First-principles data

compound  symmetry  functional  remark  mixing enthalpy with respect to P4/mmm WMo₅ and P4/mmm TaMo₅ [meV per atom]
TaWMo₁₀  I4/mmm, tetragonal  optB88-vdW  doubtful: it includes the strain energy of another functional's geometry  -3.054